formula; space group; case; theory; remark; result
α-cristobalite SiO2(101) with 4.9 single silanols per nm²; -; "band of the bend of OH bonded to Si (mixed with the Si-O stretch of OH bonded to Si; motion of the slab's own bonds; 2 modes per cell) at the reacting site before the step O-H* + Mo(NMe2)4 → O-Mo(NMe2)3* + HNMe2, 1.6 nm² cell"; DFT-PBEsol; such values missed their lab check in r2SCAN+rVV10; intensity-weighted ⟨ν̃_harm⟩ 991 cm^-1
an In vacancy near the interface of HfO2 on In-terminated InAs(001); -; 3.5 Å into the InAs from interface 2, the lower cation-terminated (001) face of InAs against HfO2, at a site bonded to 4 As; DFT-HSE06; one site in one model; "total spin moment in charge state -1 0.00 μB; d(As–As), shortest across the vacancy in the -1 charge state 3.63 Å"
cubic Y2O3; #206; germanium-hydrogen pair (Ge_Y–H_i), charge +2, on the Y site with 6 O at 2.25 to 2.33 Å, atom: Ge with 4 O at 1.80 to 1.83 Å, part of the defect; r2SCAN ΔSCF; such values missed their lab check; "Ge 2p core-level binding energy shift relative to substitutional Ge on the Y site in charge state +1 0.28 eV; initial-state contribution to the Ge 2p core-level shift relative to substitutional Ge on the Y site in charge state +1 0.26 eV; core-hole screening contribution to the Ge 2p binding-energy shift with respect to substitutional Ge_Y with charge +1 0.02 eV"
reaction Cu(C2H4)* → Cu* + C2H4* on Al/Cu-terminated θ-CuAl2(101); -; -; rev-vdW-DF2; this method missed its lab check; ETS − EIS, with the adsorbed reactant as initial state 0.48 eV